Simulation summary

optB88-vdW gives Ba8PdPtP2 [C2/m] (remark: doubtful: it includes the strain energy of another functional's geometry) a formation energy referenced to the P2/m phases of Ba4PtP and Ba4PdP of -0.200 meV atom⁻¹.